Calculated properties

ZnAl2O4 spinel, -2.4% biaxial strain in the (001) plane by rSCAN (remark: doubtful) -> directionally averaged hole effective mass (harmonic mean) 1.010 mₑ
SrSnZr2O6 (#25) by PBE -> directionally averaged hole effective mass (harmonic mean) 1.671 mₑ